Task: estimate the r²SCAN result for La2AgSn3 (space group P3m1).
Answer: shear modulus 24 GPa and Young's modulus 63 GPa

Q: What does r²SCAN give for AuGaO₂ (space group R3̄m)?
A: The shear modulus is 60 GPa and the Young's modulus is 162 GPa.